First-principles data

elementary step NH3* + Cl* ⟶ NH2* + HCl* on Cl-precovered Rh(211) at 5.6 Cl per nm², 1.07 nm² surface supercell by r²SCAN+rVV10//rev-vdW-DF2 (remark: the same calculation in rev-vdW-DF2 missed its lab check on clean surfaces' barriers; the layer rearranges into a higher form than its reference, and a lower one may exist; the slab's lower magnetic state isn't used) => energy barrier measured from the isolated adsorbed reactants 1.81 eV, reverse barrier height, E_b,rev, from products at infinite separation on the surface 0.57 eV